First-principles data

Crystal	Space group	System	measured	Method	Result
trigonal InGaSb2	P3m1	(0001) biaxial strain, ε∥ = +2%, ε⊥ = 0	-	WC	lowest optical phonon at the zone centre (negative if imaginary) 33.91 cm⁻¹
L12 PdCu3	-	under biaxial strain of +2% in the (111) plane	-	MEAM (force field)	lowest optical phonon at the zone centre (negative if imaginary) 112.4 cm⁻¹
cubic AuAgCd2	Fm-3m	-	-	DFT-LDA	lowest optical phonon at the zone centre (negative if imaginary) 108.6 cm⁻¹
indium mononitride	-	under biaxial strain of -0.75% in the (0001) plane	-	DFT (PBE)	lowest optical phonon at the zone centre (negative if imaginary) 82.20 cm⁻¹
monoclinic Ta5Nb5Ge6	Cm	-	-	PET-OMat-S (machine-learned potential)	lowest optical phonon at the zone centre (negative if imaginary) 87.31 cm⁻¹
rhombohedral SrAl2NbO6	R32	-	-	MACE-MPA-0 (machine-learned potential)	lowest optical phonon at the zone centre (negative if imaginary) -281.4 cm⁻¹
hexagonal LiZn2	P6/mmm	-	-	DFT (PBEsol)	lowest optical phonon at the zone centre (negative if imaginary) -41.53 cm⁻¹
tetragonal tungsten digermanide	I4/mmm	under biaxial strain of +1% in the (100) plane	-	DFT (PBEsol)	lowest optical phonon at the zone centre (negative if imaginary) 167.4 cm⁻¹
SrLaAlO4	I4mm	-	-	r2SCAN meta-GGA	lowest optical phonon at the zone centre (negative if imaginary) 122.6 cm⁻¹
β-HfNBr	R-3m	-	-	MACE-MPA-0+D3(BJ) (machine-learned potential)	lowest optical phonon at the zone centre (negative if imaginary) 75.01 cm⁻¹
rhombohedral HgZnO2	R3m	-	-	SevenNet-l3i5 (machine-learned potential)	lowest optical phonon at the zone centre (negative if imaginary) 37.17 cm⁻¹
cubic Na2InScF6	Fm-3m	-	-	PET-MAD-S 1.6 (machine-learned potential)	lowest optical phonon at the zone centre (negative if imaginary) -131.9 cm⁻¹
trigonal CaCd2As2	P-3m1	under biaxial strain of -0.5% in the (0001) plane	-	SevenNet-0 (machine-learned potential)	lowest optical phonon at the zone centre (negative if imaginary) 57.28 cm⁻¹
Hg2SSe	P3m1	-	-	SevenNet-l3i5 (machine-learned potential)	lowest optical phonon at the zone centre (negative if imaginary) 19.91 cm⁻¹
4H-carborundum	-	-	electronic permittivity 6.78 (4H, along c)	DFT (PBEsol)	lowest optical phonon at the zone centre (negative if imaginary) 188.6 cm⁻¹; mean electronic relative permittivity 7.209
monoclinic ScCu2InO4	C2/m	-	-	DFT (PBEsol)	lowest optical phonon at the zone centre (negative if imaginary) 59.94 cm⁻¹